{"compound": "Ca3Zn2As2H4", "space_group": "I4/mmm, #139", "method": "DFT-r2SCAN", "magnetic moment [Bohr magnetons per atom]": 0.00}
{"compound": "Ru2Al2Si", "space_group": "I4/mmm, #139", "method": "DFT-r2SCAN", "V/N [Å3/atom]": 13.1}
{"compound": "YNbO4", "space_group": "P2/c", "method": "HSE06, of the electrons alone, at long wavelengths", "n_max − n_min": 0.079, "index of refraction": 2.068}
{"compound": "Bi2HgSe2Br4", "space_group": "C2/m, #12", "method": "DFT-r2SCAN", "remark": "without LO-TO splitting", "top zone-centre optical mode [cm^-1]": 226}
{"compound": "RbCaBr3 (rubidium calcium bromide)", "space_group": "Pnma, #62", "method": "r2SCAN+rVV10", "mass density [g/cc]": 3.55, "energy above the convex hull of competing phases [meV atom⁻¹]": 6, "cohesive energy Ec [eV per atom]": 3.71}
{"compound": "CsCd4As2I3", "space_group": "C2, #5", "method": "r2SCAN+rVV10", "enthalpy of formation [eV per atom]": -0.60}
{"compound": "BSeF", "space_group": "Amm2, #38", "method": "DFT-HSE06", "computed direct gap Eg^dir [eV]": 3.39}
{"compound": "Ca3Ga4Ge", "space_group": "I4/mcm", "method": "DFT-r2SCAN", "mass density [g/cc]": 4.24, "energy above the convex hull of competing phases [meV atom⁻¹]": 226, "cohesive energy Ec [eV per atom]": 3.11, "total density of states (TDOS) at EF [per eV per atom]": 0.50}
{"compound": "Li4Ga3Si3O12Cl", "space_group": "P-43n, #218", "method": "DFT-r2SCAN", "ion-clamped dielectric constant": 2.53}
{"compound": "AuZnAl", "space_group": "F-43m, #216", "method": "DFT-r2SCAN", "computed VBM–CBM gap [eV]": 0.00}
{"compound": "TlLu(SO4)2", "space_group": "P-3", "method": "r2SCAN, of the electrons alone, at long wavelengths", "n_max − n_min": 0.010, "index of refraction": 1.673}
{"compound": "Li2CeF6", "space_group": "P-31m, #162", "method": "DFT-HSE06", "computed direct gap Eg^dir [eV]": 5.15}
{"compound": "Ca2GeO4 (calcium orthogermanate)", "space_group": "Pnma, #62", "method": "phonons at Γ and the response to a field (r2SCAN)", "low-frequency dielectric constant used as input to AMSET": 7.8, "effective polar-optical-phonon (POP) energy [meV]": 61}
{"compound": "BaZn2N2", "space_group": "I4/mcm, #140", "method": "DFT-HSE06", "computed direct gap Eg^dir [eV]": 1.66, "mass density [g/cc]": 5.63, "energy above the convex hull of competing phases [meV atom⁻¹]": 156}
{"compound": "BaCo2Ge2O7", "space_group": "Cmcm, #63", "method": "r2SCAN, Reuss's bound at 300 K", "r2SCAN Reuss-averaged bulk modulus at 300 K [GPa]": 79.8}
{"compound": "ThCo2B2", "space_group": "I4/mmm, #139", "method": "DFT-r2SCAN", "V/N [Å3/atom]": 12.6}
{"compound": "AgSbO3 (silver antimonate)", "space_group": "R-3c, #167", "method": "DFT-r2SCAN", "elastic shear modulus [GPa]": 87, "elastic modulus (E) [GPa]": 225}
{"compound": "AcSiBr", "space_group": "P-3m1", "method": "DFT-PBE", "magnetic moment [Bohr magnetons per atom]": 0.00}
{"compound": "ZnGa2SiP4", "space_group": "I-42m, #121", "method": "HSE06 with spin-orbit coupling", "Eg,dir − Eg (HSE06+SOC) [eV]": 0.00, "Eg(HSE06) − Eg(HSE06+SOC) [eV]": 0.02}
{"compound": "Li2CdSiO4", "space_group": "I-42m, #121", "system": "temperature: 300", "method": "Boltzmann equation in PET-MAD, on a structure that the potential relaxed and DFT didn't", "orientationally averaged κph at T = 300 K from the BTE with MLIP force constants [W m-1 K-1]": 8.72, "largest principal value of the lattice thermal conductivity tensor at 300 K (machine learning interatomic potential, phonon BTE) [W m-1 K-1]": 10.54, "MLIP-BTE phonon thermal conductivity at 300 K, minimised over all directions [W m-1 K-1]": 5.10, "κph anisotropy ratio (max/min, 300 K, MLFF + BTE)": 2.07, "average isotopically pure lattice thermal conductivity at 300 K (BTE, machine-learning potential) [W m-1 K-1]": 8.96, "phonon ⟨Γ/ω⟩ at 300 K (MLIP, BTE) [%]": 1.8}
{"compound": "Zr3Te", "space_group": "Pm-3m, #221", "method": "DFT-r2SCAN", "computed VBM–CBM gap [eV]": 0.00}
{"compound": "Ra2Bi", "space_group": "I4/mmm", "method": "r2SCAN+rVV10", "magnetic moment [Bohr magnetons per atom]": 0.00}
{"compound": "Sr2UN3Br", "space_group": "P63/mmc", "method": "DFT-r2SCAN", "mass density [g/cc]": 6.06, "energy above the convex hull of competing phases [meV atom⁻¹]": -80, "cohesive energy Ec [eV per atom]": 5.20}
{"compound": "Li2CuSiP", "space_group": "Amm2, #38", "method": "DFT-r2SCAN", "mass density [g/cc]": 2.88, "energy above the convex hull of competing phases [meV atom⁻¹]": 268, "cohesive energy Ec [eV per atom]": 3.26, "total density of states (TDOS) at EF [per eV per atom]": 0.21}